With PET-MAD-S 1.6 (machine-learned potential), we obtain for CsHgInI6 (P312) a formation energy of -0.9 eV/atom.
With DFT-HSE06, we obtain for Ru<sub>5</sub>Ni (P-6m2, no. 187) (uniaxially strained by +1.2% along [1-100]) a theoretical band gap of 0.0 eV.